DFT results

| Formula | Space group | Theory | Result |
|---|---|---|---|
| C15 Ni2Yb | - | r2SCAN, with the LDA for the positron | positron lifetime in the perfect crystal 119 ps |
| In5Mg | I4/mcm | r2SCAN+rVV10 | density 6.47 g/cm³; energy above competing phases 36 meV/atom; cohesive energy 2.53 eV/atom; states at Fermi level 0.44 per eV per atom |
| Al2HgAg3(20-21) slab | P-6m2 | r²SCAN | surface energy 0.71 J/m2 |
| WY2PbO7 | Cmcm | HSE | theoretical least direct gap 1.83 eV |